Q: What does r2SCAN give for Pd<sub>8</sub>Ga<sub>2</sub>S in C2/m?
A: The principal EFG component V<sub>zz</sub> at the Ga site is 2.60 ×10²¹ V/m², the gallium electric field gradient (EFG) asymmetry parameter is 0.05, the magnitude of the Ga quadrupole coupling constant is 10.8 MHz, the highest Ga NQR frequency is 5.38 MHz, the principal EFG component V<sub>zz</sub> at the S site is -1.28 ×10²¹ V/m² and the sulfur electric field gradient (EFG) asymmetry parameter is 0.03.